Formula & Space group & Method & Remark & Energy of mixing ΔE_mix (reference states: Nb3WO8 and Ta3WO8, both in space group C2/m) [meV atom⁻¹] \\
\hline
WNb2TaO8 & P-1, no. 2 & GGA-PBEsol & doubtful: the cell and its end members may not have kept one structure & -0.842 \\